First-principles data

formula	case	functional	remark	result
gaseous HOCO	name: hydroxyformyl radical	ωB97X-D3(BJ)	-	ZPVE 0.568 eV
gaseous MoO2Cl2(OMe2)⁻	doublet, in loosely held pieces, anion of: dichloro(dimethyl ether)dioxomolybdenum	ωB97X-D3(BJ)	-	ZPVE 2.437 eV
gaseous Si(O)MeCl	name: chloro(methyl)oxosilicon	ωB97X-D3(BJ)	-	ZPVE 1.157 eV; lowest harmonic vibrational wavenumber 99 cm^-1; highest harmonic vibrational frequency 3185 cm^-1
gaseous SiH2(PMe3)⁺	doublet, cation of: dihydrido(trimethylphosphine)silicon	ωB97X-D3(BJ)	-	ZPVE 3.574 eV
gaseous Y(MeCp)3⁺	doublet, cation of: tris(methylcyclopentadienyl)yttrium	ωB97X-D3(BJ)	-	ZPVE 9.184 eV
gaseous AgBr⁻	doublet, anion of: silver monobromide	ωB97X-D3(BJ)	-	ZPVE 0.010 eV; harmonic vibrational wavenumber 167 cm^-1
gaseous CoCl2(NMe3)⁺	quintet, in loosely held pieces, cation of: dichloro(trimethylamine)cobalt	ωB97X-D3(BJ)	a ground state's spin is unsure	ZPVE 3.333 eV
gaseous SiH2(NMe3)⁻	doublet, in loosely held pieces, anion of: dihydrido(trimethylamine)silicon	ωB97X-D3(BJ)	the ion is at best metastable	ZPVE 3.628 eV
gaseous Si(OSiH3)⁺	singlet, cation of: (siloxo)silicon	ωB97X-D3(BJ)	-	ZPVE 0.827 eV; lowest harmonic vibrational wavenumber 136 cm^-1; highest harmonic vibrational frequency 2350 cm^-1
gaseous In(MeCp)	name: (methylcyclopentadienyl)indium	ωB97X-D3(BJ)	-	ZPVE 3.028 eV
gaseous RuS⁻	quartet, anion of: ruthenium monosulfide	ωB97X-D3(BJ)	-	ZPVE 0.030 eV; harmonic vibrational wavenumber 484 cm^-1
gaseous BeMe	name: methylberyllium	ωB97X-D3(BJ)	-	ZPVE 0.956 eV; lowest harmonic vibrational wavenumber 583 cm^-1; highest harmonic vibrational frequency 3112 cm^-1